DFT results

| Formula | Space group | System | Functional | Remark | ¹⁷O isotropic hyperfine coupling constant [MHz] | Uniaxial hyperfine constant b of the oxygen-17 nucleus (A∥ = a + 2b) [MHz] |
|---|---|---|---|---|---|---|
| monoclinic HfO2 | P21/c | Sn on Hf's site next to Sn on Hf's site, charge +1, spin 1/2, about C1 symmetry, nucleus: O with 2 Sn at 2.05 to 2.10 Å and 1 Hf at 2.10 Å, 2.7 Å from the atom with the most spin | r²SCAN on HSE06 geometries | in a test radical the isotropic part was over 25% off the all-electron value | -9.13 | -12.3 |